First-principles data

Compound & Case & Theory & Remark & Energy per atom relative to the bulk metal [eV] & Binding energy per atom against free atoms (positive if bound) [eV] \\
\hline
W_3 adsorbed on Si(100)-(2×1) with every dimer terminated as NH2–Si–Si–H and all NH2 ends on the same side of the row & lowest form found, including any reaction with the surface & r²SCAN+rVV10 & this method missed its lab check; an atom lies within the surface; it reacts with the surface, and a lower structure may well be missing & 2.63 & 5.72 \\